compound	symmetry	theory	remark	formation energy per atom [eV per atom]
Hf2TiMoN2	Amm2	r²SCAN+rVV10	-	-1.20
Au2Ag6Sb	Immm, No. 71	LDA	doubtful: it includes the strain energy of another functional's geometry	0.04
Eu3Zn6Al3SiGe2	C2, No. 5	PBEsol	-	-0.45
Sr2Au2Bi	Immm, No. 71	r²SCAN+SOC	-	-0.82
MoPt3Se5Te3	P3m1	r²SCAN+rVV10	-	-0.33
Au5Ag4Sn	P3m1, No. 156	HSE06	doubtful: it includes the strain energy of another functional's geometry	0.09
MnCo2In	Fm-3m, No. 225	RPA@PBEsol	doubtful: it includes the strain energy of another functional's geometry	0.02
C8H9ClN2O3	P-1, No. 2	LDA	doubtful: it includes the strain energy of another functional's geometry	-0.49
In3Al2N3P2	Cm, No. 8	optB88-vdW	doubtful: it includes the strain energy of another functional's geometry	-0.48
MnAgTl2Te4	I-42m, No. 121	r2SCAN	-	-0.25
LiTi2C	R-3m	r2SCAN	-	-0.45
Pt7Ge	Fm-3m, No. 225	OFR2	-	-0.12